Calculated properties

MoPt2 (I4/mmm)
functional: r²SCAN
average DOS within approximately ±0.2 eV of the Fermi level: 0.711 states/eV per atom
average electron speed at the Fermi level: 2.386 10⁵ m/s

hafnium copper arsenide Hf2CuAs4 (P-4m2, #115)
functional: TASK
average DOS within approximately ±0.2 eV of the Fermi level: 0.144 states/eV per atom

L12 PtPd3 (Pm-3m, #221)
functional: SCAN
average DOS within approximately ±0.2 eV of the Fermi level: 1.780 states/eV per atom
average electron speed at the Fermi level: 2.883 10⁵ m/s

WPd2Ag intermetallic (P4/mmm, #123), +1.5% biaxial strain parallel to (001), zero out-of-plane strain
functional: LDA
average DOS within approximately ±0.2 eV of the Fermi level: 0.475 states/eV per atom
average electron speed at the Fermi level: 5.459 10⁵ m/s

Hf4RhIn intermetallic (P4/mmm, #123)
functional: HSE06
average DOS within approximately ±0.2 eV of the Fermi level: 0.494 states/eV per atom

SrCuPb intermetallic (I41md, #109), same cell size and shape as SrCuGe
functional: r2SCAN+SOC
average DOS within approximately ±0.2 eV of the Fermi level: 0.408 states/eV per atom

TaCu (Cmcm)
functional: HSE06
average DOS within approximately ±0.2 eV of the Fermi level: 0.532 states/eV per atom
average electron speed at the Fermi level: 5.048 10⁵ m/s

HfMoS2Te2 (P3m1, #156)
functional: rVV10
average DOS within approximately ±0.2 eV of the Fermi level: 0.395 states/eV per atom

barium cobalt nickel arsenide BaCoNiAs2 (I-4m2, #119), same cell size and shape as BaCoNiP2
functional: LAK
average DOS within approximately ±0.2 eV of the Fermi level: 0.543 states/eV per atom
spin polarisation near the Fermi level: 11.93 %
highest spin magnetic moment among all atomic sites: 1.357 μ_B

hafnium silicide Hf3Si2 (P4/mbm, #127), under biaxial strain of +1% in the (001) plane
functional: revTPSS
average DOS within approximately ±0.2 eV of the Fermi level: 0.710 states/eV per atom

GeSbS3 (R3m, #160)
functional: LDA
average DOS within approximately ±0.2 eV of the Fermi level: 0.535 states/eV per atom

Ti3Mn intermetallic (Immm, #71)
functional: HSE06
average DOS within approximately ±0.2 eV of the Fermi level: 0.445 states/eV per atom
average electron speed at the Fermi level: 4.221 10⁵ m/s

In2GaN2As (P3m1), +4.5% shear strain between [1-100] and [11-20]
functional: PBEsol
average DOS within approximately ±0.2 eV of the Fermi level: 0.097 states/eV per atom
E_strained − E_unstrained: 5.707 meV/atom
shear stress τ: 2.180 GPa

Ti2TaAl3 intermetallic (Cmmm, #65)
functional: HSE06
average DOS within approximately ±0.2 eV of the Fermi level: 0.498 states/eV per atom

Nb2Pt3 intermetallic (I4/mmm, #139)
functional: LDA
average DOS within approximately ±0.2 eV of the Fermi level: 0.550 states/eV per atom

NiGeSb (R-3m, #166)
functional: PBEsol
average DOS within approximately ±0.2 eV of the Fermi level: 0.337 states/eV per atom
C11: 128.4 GPa
C12: 55.67 GPa
C13: 43.96 GPa
C33: 68.98 GPa
C44: -0.17 GPa

Sc2ZnAl intermetallic (P4/mmm, #123), +3% biaxial strain parallel to (110), zero out-of-plane strain
functional: AM05
average DOS within approximately ±0.2 eV of the Fermi level: 0.688 states/eV per atom
average electron speed at the Fermi level: 3.404 10⁵ m/s

L21 NbNi2Sn
functional: rSCAN
average DOS within approximately ±0.2 eV of the Fermi level: 0.516 states/eV per atom
average electron speed at the Fermi level: 4.142 10⁵ m/s

platinum monogermanide (C2/m, #12), under an applied pressure of 2 GPa
functional: HSE12
average DOS within approximately ±0.2 eV of the Fermi level: 0.289 states/eV per atom

barium platinum bismuth oxide BaPtBiO6 (P312, #149), +1% [11-20] uniaxial strain, lateral dimensions fixed
functional: HSE06
remark: doubtful: the cells may differ in a second way, such as a distortion that only some of them made, so their differences needn't come from the stated change
average DOS within approximately ±0.2 eV of the Fermi level: 0.500 states/eV per atom
E_strained − E_unstrained: -2.746 meV/atom
uniaxial stress (tension positive): 1.885 GPa

titanium vanadium silicide Ti2VSi2 (P4/mbm, #127), +0.5% uniaxial strain parallel to [110]
functional: HISS
average DOS within approximately ±0.2 eV of the Fermi level: 0.315 states/eV per atom
E_strained − E_unstrained: 0.334 meV/atom
uniaxial stress (tension positive): 1.434 GPa

Ni2Ga2Al (P-3m1), +1% biaxial strain in the (0001) plane
functional: optB86b-vdW
average DOS within approximately ±0.2 eV of the Fermi level: 0.282 states/eV per atom
average in-plane stress (tensile positive): 2.825 GPa

Ba2CaLaSb2 (P-4m2), on the lattice of Ba2CaScSb2
functional: PBEsol
remark: doubtful: the average over energy may be far from the value at the Fermi level itself, and can even change the other way
average DOS within approximately ±0.2 eV of the Fermi level: 1.569 states/eV per atom

SrPdAg4 intermetallic (P-6m2, #187)
functional: SG4
average DOS within approximately ±0.2 eV of the Fermi level: 0.291 states/eV per atom